DFT results

NdHfAl2 in P-3m1 was studied in DFT (r2SCAN) (remark: 4f moments left out; the magnetic order is undecided), where its net magnetic moment equals 0.10 μB per atom.
Within r²SCAN0, LiAlCl4 (lithium tetrachloroaluminate) in P2_1/c, no. 14 is found to have a net magnetic moment of 0.00 μB per atom.